According to r2SCAN, an O atom (bonded to 2 Ga and 1 Zn; 3.03 Å from the defect) at an O vacancy holding two H (charge +2; as one H on metal and a hydroxyl; the missing O was bonded to 1 In, 1 Ga and 2 Zn; nearest metals Zn at 1.9 Å, Zn at 2.0 Å, Ga at 2.2 Å, In at 2.4 Å and Ga at 3.5 Å) in amorphous 1:4:1 indium-gallium-zinc oxide (remark: such values missed their lab check; a learned potential made the glass; the structure isn't a minimum in HSE06) has a NQCC C_Q for ¹⁷O of 3.86 MHz and an electric field gradient asymmetry parameter of 0.87.

According to r2SCAN ΔSCF on r2SCAN+rVV10 geometries, a C atom (in C2H5; bonded to 3 H and C) of reacted AlEt3 (split into C4H10AlF (with F from the slab, on F) and C2H5 (on Si)) on β-Si3N4(0001) with 6.0 F and 6.0 NH per nm² (coverage 0.67 per nm²) (remark: not checked against measurements; other products may be lower) has a C 1s binding energy shift relative to C bonded to 3 H and C in gas-phase AlEt3 of -0.12 eV, a C 1s initial-state shift with respect to C bound to 3 H and C in the gas-phase AlEt3 molecule of 0.98 eV and a final-state (screening) contribution to the C 1s binding-energy shift relative to C bonded to 3 H and C in gaseous AlEt3 of -1.10 eV.

According to TASK on r2SCAN+rVV10 geometries, a shorted capacitor of wurtzite Al0.67Sc0.33N (0001) between Mo(110) electrodes (8 cation planes thick, ordered alloy with zigzag chains of the rarer cation, bcc Mo strained to fit the film, abrupt single-domain model, with Sc in place of all the outermost cations at its top interface, polarized toward the top interface) (remark: not checked against measurements) has a change in electron barrier height at the top interface relative to the stoichiometric interface of 0.91 eV.

According to transition-state theory with Eckart tunneling on ωB97M-V//ωB97X-D3(BJ), the gas-phase ligand exchange PtH(CH3)(1,5-cyclooctadiene) + SiH4 → PtH2(1,5-cyclooctadiene) + SiH3CH3 (cod: 1,5-cyclooctadiene) (remark: not checked against measurements) has a log10 k at 100 °C (high-pressure limit, k in cm³ molecule⁻¹ s⁻¹) of -26.0, a log10 k at 200 °C (high-pressure limit, k in cm³ molecule⁻¹ s⁻¹) of -23.6, a log10 k at 300 °C (high-pressure limit, k in cm³ molecule⁻¹ s⁻¹) of -22.0 and a log10 k at 400 °C (high-pressure limit, k in cm³ molecule⁻¹ s⁻¹) of -20.8.

According to r2SCAN, Zn2SnO4 (P4122) with Ga on 12.5% of the Zn sites (3.1×10²¹ cm⁻³) (periodic array of neutral dopants, site beside 6 O, at the undoped r2SCAN lattice, site symmetry 2, no spin-orbit coupling) (remark: the same calculation in HSE06 missed its lab check; another form is close in energy, and other methods may prefer it) has a Moss–Burstein shift from rigid-band filling of the pure host to the same electron concentration of 1.912 eV, an optical effective mass of the undoped host in the rigid-band approximation at the same electron concentration of 0.591 m_0 and an unscreened plasma energy of the undoped host in the rigid-band approximation at the same electron concentration of 2.68 eV.

According to HSE06, C_O-Cu_i in quartz (silicon dioxide) (space group P3221, no. 154) (spin magnetic moments of 1 and 0 μB in charge states 0 and -1, respectively, metastable in charge state -1) (remark: such barriers missed their lab check, and real ones can be far lower) has a classical e⁻ capture barrier (CCD curve crossing, q_initial = 0) of 0.45 eV and an electron capture barrier from Marcus theory (initial charge state 0) of 0.37 eV.

According to RPBE//rev-vdW-DF2, Cp2MoH2(ads) → CpMoH2(ads) + Cp(ads) on Mo(321) with 10.8 H/nm² preadsorbed (surface cell area 1.67 nm²) (remark: the top lies below the separated reactants or products) has an energy of the activated complex relative to the reactant in the gas phase of -0.33 eV and a ΔE_a,app (covered − clean), with gas-phase reference states of 1.91 eV.

At the r2SCAN level, As_Si-Cl_C in 4H-carborundum (hk pair with h on the Si sublattice and k on the C sublattice, net magnetic moment 1 μB when the charge is +3 and 0 μB when it is +2) (remark: the pair isn't bound at some charges; this method missed its lab check) shows a charge-state transition level (3+/2+) referenced to the VBM of 0.50 eV and a charge-state transition level (3+/2+) under the CBM of 2.11 eV.

At the PBEsol level, the band of the C-C stretch of CH3 bonded to C (mixed with the rock of CH3 bonded to C; the higher in wavenumber of 2 such; one mode per cell) at the reacting site after the step O-AlMe(OiPr)* + H2O → O-Al(OH)(OiPr)* + CH4 (earlier: AlMe2(OiPr) monomer binds at O-H and loses Me as CH4) on amorphous InGaZnO4 with 6.9 OH per nm² (1.2 nm² cell) (remark: not checked against measurements; one small patch, and a learned potential made the glass; the product may have lower forms) shows an absolute IR intensity A per cell (E-field perpendicular to the surface) of 0.5 km/mol.

According to HSE06, Ag on Hf's site in HfZrO4 (space group P-1) (an ordered alloy) has a highest stable charge state of 1 e and a lowest stable net charge of -3 e.

At the optB88-vdW//rev-vdW-DF2 level, the transfer of one nitrogen atom from N2O* to the surface, leaving NO*, on Ir(111) initially covered with 1.9 EtCp groups/nm² (surface cell area 1.61 nm²) (remark: not checked against measurements; the layer rearranges into a lower form than its reference) shows a ΔE_rxn (species adsorbed separately) of -0.93 eV.

At the DD-r2SCAN level, Ga on Mg's site next to Ga on Mg's site in MgO (space group Fm-3m) (in its lowest form at each charge) (remark: not checked against measurements) shows a minimum principal component of the elastic dipole tensor for q = 0 (positive = expansive) of 11.3 eV, a P_2 (q = 0), elastic dipole tensor eigenvalue with P_1 ≤ P_2 ≤ P_3 (positive for expansion) of 14.0 eV and a highest principal component of the elastic dipole tensor, P_max (charge state 0, positive for expansion of the host) of 15.9 eV.

At the r2SCAN level, Si on Hf's site near the interface of monoclinic HfO2(001) on amorphous SiO2 (5.8 Å into the monoclinic HfO2 from interface 1, at a site bonded to 7 O, Fermi level at the VBM of monoclinic HfO2, against Si and hcp Hf) (remark: one site in one model; its depth differs with its charge; not checked against measurements) shows a defect formation energy in charge state +1 of 4.53 eV.

According to r2SCAN+rVV10//rev-vdW-DF2, the decomposition of surface-bound Ni(CO)2 to surface-bound Ni(CO) and CO on aluminum-terminated NiAl(100) (remark: this method puts whole depositions too far uphill) has a ΔE_rxn (species adsorbed separately) of -0.20 eV.

At the transition-state theory on r2SCAN+rVV10 level, a single Cu adatom on Cu(100) with Sn in a quarter of its top layer (remark: not checked against measurements; the adatom is partly embedded, or the surface buckles under it; the added element's arrangement is assumed; the prefactor is assumed, and may be tenfold off) shows a single-path rate of place exchange between adatom and surface atom at 25 °C of 3.2e+06 s⁻¹, a single-path rate of place exchange between adatom and surface atom at 100 °C of 5.8e+07 s⁻¹, a single-path rate of place exchange between adatom and surface atom at 250 °C of 1.6e+09 s⁻¹ and a single-path rate of place exchange between adatom and surface atom at 400 °C of 1e+10 s⁻¹.

At the G0W0@ωB97X-D3(BJ)//ωB97X-D3(BJ) level, gaseous ZnMe(OCH2CF3) (name: methyl(2,2,2-trifluoroethoxo)zinc) (remark: not checked against measurements) shows a negative of the energy of occupied level 8 relative to vacuum, counted from the highest, degenerate levels grouped of 15.2 eV, a negative of the energy of occupied level 9 relative to vacuum, counted from the highest, degenerate levels grouped of 15.9 eV, a negative of the energy of occupied level 10 relative to vacuum, counted from the highest, degenerate levels grouped of 16.2 eV, a negative of the energy of occupied level 11 relative to vacuum, counted from the highest, degenerate levels grouped of 17.0 eV, a negative of the energy of occupied level 12 relative to vacuum, counted from the highest, degenerate levels grouped of 17.4 eV and a negative of the energy of occupied level 13 relative to vacuum, counted from the highest, degenerate levels grouped of 17.4 eV.

According to rev-vdW-DF2, Al(CH3)3 adsorbed on Al/Co-terminated CoAl(110) precovered with 6.6 CH3 per nm² (0.91 nm² cell) (remark: this method missed its lab check on clean surfaces) has a binding energy to the surface (negative if bound) of -0.53 eV.

According to HSE06, C_Al-C_O in α-aluminium oxide (charge 0, spin 1/2, about C1 symmetry, nucleus: Al with 5 O at 1.83 to 1.98 Å and 1 C at 2.23 Å, 2.23 Å from the atom with the most spin) has an aluminum-27 nuclear quadrupole coupling eQV_zz/h of 3.20 MHz, an asymmetry parameter η of 0.50, a spin density integrated over the atom's Voronoi cell of 0.026 electrons, an integrated s spin density inside the atomic PAW sphere of 0.002 electrons, a N_p↑ − N_p↓ in the atom's PAW sphere of 0.007 electrons and an integrated d spin density inside the atomic PAW sphere of 0.005 electrons.

At the r2SCAN on HSE06 geometries level, Li_Zn-Mg_Zn in B4 zinc(II) oxide (charge 0, spin 1/2, about Cs symmetry, nucleus: O with 3 Zn at 2.01 to 2.02 Å, with the most spin) shows an e²qQ/h for ¹⁷O of -2.77 MHz and a spin density integrated over the atom's Voronoi cell of 0.322 electrons.

According to rev-vdW-DF2, an ordered monolayer of the phosphonic acid C10H6F17O3P (R-PO(OH)2 → RPO3* + H2, R = 1H,1H,2H,2H-perfluorodecyl) on unmodified rhodium (111) (2.68 molecules/nm², 1 per cell) (remark: this kind of calculation missed its lab check; such tilts were far too large) has a tail tilt angle θ from the surface normal of 47 °.

According to r2SCAN+rVV10//rev-vdW-DF2, the dissociation of adsorbed SiH2I2 into adsorbed SiHI2 and adsorbed H on the Si-terminated (011) surface of PtSi (b < a < c setting) precovered with 6.3 Cl per nm² (surface cell area 1.58 nm²) (remark: not checked against measurements; the surface itself rearranges) has a ΔE_rxn (species adsorbed separately) of 0.21 eV.

According to HSE06, substitutional copper (Cu_Ga) with additional hydrogen near the a-HfO2/a-InGaZnO4 heterointerface (at a depth of 3.1 Å in amorphous InGaZnO4 from interface 1) (remark: one site in one model; not checked against measurements) has a binding energy relative to interstitial H 5.8 Å into amorphous InGaZnO4, bound positive, Fermi level at the amorphous InGaZnO4 valence band edge of 0.19 eV, an energy to release H to an interstitial site 5.8 Å into amorphous InGaZnO4, Fermi level at mid-gap of amorphous InGaZnO4 of 0.62 eV and an E_b(H) referenced to H interstitial 5.8 Å inside a-InGaZnO4, bound > 0, E_F = E_C of a-InGaZnO4 of 0.62 eV.

According to HSE06, Al_Hf-W_Hf in monoclinic hafnium dioxide (space group P21/c, no. 14) (ground-state structure at each charge state q) (remark: not checked against measurements) has a relaxation volume for q = +1, E_F at the VBM of -9.5 Å^3, an Ω_rel for q = +1 with E_F at the conduction-band minimum of -9.4 Å^3, a slope of defect formation energy vs. (001) biaxial tensile strain, charge state +1, Fermi level at VBM of 303 meV/% and a strain derivative of the defect formation energy under uniaxial tension along [100], charge state +1, Fermi level at the VBM of 107 meV/%.

According to TASK on r2SCAN geometries, substitutionally I-doped w-CdS (P6₃mc), I_S at 2.78% site fraction of the S sublattice, 5.5×10²⁰ cm⁻³ (neutral dopants in a periodic supercell, lattice constants fixed at the undoped r2SCAN+rVV10 values, without SOC) (remark: the same calculation in HSE06 missed its lab check) has a c-axis electron conductivity mass of the pristine host under equivalent rigid-band n-type doping of 0.366 m_0 and a m*_opt ⊥ c (undoped host, rigid bands, same n) of 0.413 m_0.

According to RPBE ΔSCF on r2SCAN+rVV10 geometries, a surface O atom (bonded to 2 Ru, and to Mo of the adsorbate; 0.5 Å above the adsorbate-free surface's top heavy atom) beside intact adsorbed Mo(C6H6)2 on (0001) face of ruthenium with 25% of its hcp hollows filled by oxygen in a 2×2 superstructure (at a coverage of 0.99/nm²) (remark: its lab check passed, but had no case like this; partly dissociated, with a bond stretched by over 18%; at best metastable, as a reacted form is lower; a bond of the surface opens) has an E_B(O 1s) (E_F = 0, calibrated to one experimental line) of 530.27 eV.

According to HISS, Zr_Ga-V_O in beta-gallia (space group C2/m, no. 12) (Ga site with 6 O neighbours at a mean 2.00 Å and O site with 3 Ga neighbours at a mean 1.87 Å, magnetic moment 0 μ_B at q = +1 and 1 μ_B at q = 0) (remark: the pair isn't bound at some charges; such barriers missed their lab check, and real ones can be far lower) has a classical e⁻ capture barrier (CCD curve crossing, q_initial = +1) of 0.12 eV.

According to r2SCAN molecular dynamics, the recoil ejection of N from the surface of GaN(0001), with H on three in four of the top Ga atoms (N atom 2.31 Å below the topmost atom, with 4 N-Ga bonds to the surface, recoil along the outward surface normal, 1.05 nm² cell, 0 K) (remark: not checked against measurements) has a min. recoil energy required for ejection of 11.6 eV and a threshold recoil energy divided by the unrelaxed removal energy of 1.40.

At the PBE0-D3(BJ)/SMD//B3LYP-D4 with no outer waters level, the aqueous conversion of [Zr(C2H4NO2)(OH)2(H2O)3]⁺ (pentagonal bipyramidal, singlet, ligand bound by 1 amine N and 1 carboxyl O) to [Zr(C2H5NO2)(OH)3(H2O)]⁺ (octahedral, singlet, ligand bound by 2 carboxyl O, protonated at amine N) (balanced by liquid water; ligand, in any protonation state: glycinate) (remark: not checked against measurements) shows a ΔG⦵ at 25 °C of 2.3 kJ/mol.

At the ωB97X-D3(BJ) level, gaseous MnCp(CO)(SMe2) (name: carbonyl(cyclopentadienyl)(dimethyl sulfide)manganese) shows a shortest distance from the central manganese atom to a ligand carbon atom of 1.779 Å, a longest centre–ligand distance r_max(Mn–C) of 2.232 Å, an interatomic distance d(Mn-S) of 2.268 Å, a C–Mn–Cp(centroid) angle of 128 °, a bond angle ∠(C–Mn–S) of 97 ° and a Cp–Mn–S bond angle of 135 °.

At the r2SCAN+rVV10 level, the reaction Si-H* + TaF5 → Si-TaF4* + HF (ligand exchange on a hydrogen-ended surface) on Si(100)-(2×1), with one H on each dimer atom (1.18 nm² cell) (remark: its k-points omit Γ, so the gap may be too wide) shows a calculated band gap of the thin slab before the reaction step (surface states included) of 1.69 eV, a calculated E_gap (thin slab, incl. surface states, TS) of 1.66 eV and a calculated final-state band gap E_g of the thin slab (with surface states, without any gas-phase product) of 1.68 eV.

According to r2SCAN, Al_Zn-H_i in cubic zinc(II) sulfide (charge 0, C3v symmetry, atom: the defect's H, with 1 Al as neighbours) has a highest single-atom vibrational wavenumber with all other atoms frozen of 1643 1/cm, a second-highest vibrational wavenumber from the single-atom partial Hessian (all other atoms frozen) of 894 1/cm and a single-atom vibrational frequency in the softest direction with all other atoms frozen of 892 1/cm.

At the r2SCAN level, an extra W atom in organosilicate glass (SiCOH) with CH2 as a quarter of its bridges (charge +2, mean over cells' lowest sites) (remark: the glass is a bond-switching model) shows an atoms-in-molecules (AIM) charge on W of 1.77 e and a net spin magnetization of 2.7 μ_B.